DFT results

Within PBEsol, NiCu6Zn in P4/mmm is found to have a density of states within about 0.2 eV of the Fermi level of 0.352 states/eV per atom, a shear modulus (Hill average) of 61.43 GPa, a Young's modulus (Hill average) of 164.3 GPa, an elastic constant C11 of 273.6 GPa, an elastic constant C12 of 82.07 GPa and an elastic constant C13 of 147.4 GPa. CsAgF5 in C2/m was studied in PBEsol (remark: doubtful), where its lattice constant a equals 11.04 Å. Within PBEsol, SnSi2Ge3 in I-4m2 is found to have a shear modulus (Hill average) of 46.21 GPa, a Young's modulus (Hill average) of 113.6 GPa, an elastic constant C11 of 139.3 GPa, an elastic constant C12 of 22.62 GPa, an elastic constant C13 of 46.96 GPa and an elastic constant C33 of 116.4 GPa. VTi3Si2Ge2 in Pm was studied in SevenNet-0 (machine-learned potential), where its lowest optical phonon at the zone centre (negative if imaginary) equals 101.5 cm⁻¹.